Computed values

compound  space group  method  result
Ta4GeC2Sb  P-6m2  DFT-r2SCAN  electrons per atom (filled shells, Ta 5d) 4.0; band centre from the Fermi level (filled shells, Ta 5d) -3.79 eV; electrons per atom (filled shells, Ge 4s) 1.4; band centre from the Fermi level (filled shells, Ge 4s) -9.24 eV; electrons per atom (filled shells, Ge 4p) 2.9; band centre from the Fermi level (filled shells, Ge 4p) -3.36 eV
CsGaBiH  P3m1  r2SCAN + spin-orbit coupling  r2SCAN gap with the coupling 0.00 eV